Calculated properties

Task: estimate the SCAN result for the (100) surface of B5P2AsSb2 [C2] (3.8 Å film) (remark: doubtful: it includes the strain energy of another functional's geometry).
Answer: surface energy 1.64 J/m2

Q: What does DFT-PBEsol give for a (010) slab of ScZrGe4 [No. 38] (film thickness 5.7 Å)?
A: The work function is 4.34 eV.

Q: What does DFT-PBEsol give for a (101) slab of PdAuAl4 [No. 123] (film thickness 6.9 Å)?
A: The surface energy is 1.27 J/m2.

Task: estimate the DFT-HSE06 result for RuFeP2 [Pmc21] (remark: doubtful).
Answer: formation energy -0.45 eV/atom

Q: What does HSE06+D3 give for a nanosheet of WMoSSe3 [No. 11] (2-layer)?
A: The electron affinity is 3.50 eV.

Task: estimate the DFT-PBEsol result for Ca replacing Ba (Ca_Ba) in Ba3Nb4O12 [No. 229] (sublattice concentration 1/6) (remark: doubtful).
Answer: density of states within about 0.4 eV of the Fermi level 0.170 states/eV per atom

Q: What does BEEF-vdW give for the neutral Cu vacancy (V_Cu) (site 6 of 6) in Mg3Cu8In [No. 8] (calculated in a cell of 36 atoms)?
A: The density of states within about 0.4 eV of the Fermi level is 0.380 states/eV per atom.

Task: estimate the r2SCAN+D3(BJ) result for Sb4SeTe5 [No. 10].
Answer: mean spacing of the layers 10.27 Å

Task: estimate the DFT-PBEsol result for the (110) surface of Zr4VCN4 [I4mm] (9.0 Å film) (remark: doubtful: the cells may be in different spin or electronic states, so their differences needn't come from the stated change).
Answer: net magnetic moment 0.01 μB/atom

Task: estimate the DFT-HSE06 result for BaPd5Ga2 [No. 71].
Answer: density of states within about 0.2 eV of the Fermi level 0.234 states/eV per atom

Q: What does HSEsol give for a sheet of In2S3 [Cmc21] (2 layers)?
A: The electron affinity is 4.81 eV.

Task: estimate the SOGGA result for Hf2Pd [No. 227].
Answer: density of states within about 0.4 eV of the Fermi level 1.052 states/eV per atom